First-principles data

Q: What does DFT-r2SCAN give for NaLiCuW2O8 [P1] (remark: doubtful: it includes the strain energy of another functional's geometry)?
A: The energy of mixing from Li2CuW2O8 and Na2CuW2O8 in the P-1 structure is 6.826 meV/atom.